Calculations on C2 Ge1 In4 in R3m, #160 with rev-vdW-DF2 yield a cell volume per atom of 20.7 A^3/atom.
With GGA-PBEsol, we obtain for ordered GaP0.5As0.5 in P3m1, #156 a cell volume per atom of 21.3 A^3/atom.
With PET-OMat-S (machine-learned potential), we obtain for Al1 Ga1 N1 P1 in P3m1, #156 a cell volume per atom of 15.9 A^3/atom.
With GGA-PBE, we obtain for Ge1 Ni3 Pt1 Si3 in Pm, #6 (+0.5% biaxial strain in the (001) plane) a cell volume per atom of 13.5 A^3/atom.
With PBE+D3(BJ), we obtain for Al2NP in P-6m2 a cell volume per atom of 19.2 A^3/atom.
Calculations on As1 I1 Sn2 in R-3m, #166 (at 6 GPa) with vdW-DF-cx yield a cell volume per atom of 26.8 A^3/atom.
Calculations on Ac1 H2 in Fm-3m, #225 (-0.75% uniaxial strain along [111]) with LDA+SOC yield a cell volume per atom of 16.1 A^3/atom.
Calculations on LuScTa2O8 in Cm with GGA-PBEsol yield a cell volume per atom of 12.8 A^3/atom.
With GGA-PBE, we obtain for Zr2NbN3 in C2/c a cell volume per atom of 11.7 A^3/atom.
Calculations on ordered Hf0.5Zr0.5Si2 in Pmma, #51 (+1% biaxial strain in the (010) plane) with GGA-PBE yield a cell volume per atom of 16.8 A^3/atom.
Calculations on Li2 Nb1 O6 V1 in R3, #146 with GGA-PBEsol yield a cell volume per atom of 9.9 A^3/atom.
With GGA-PBEsol, we obtain for C1 Hf1 Hg1 O1 in P3m1, #156 a cell volume per atom of 16.7 A^3/atom.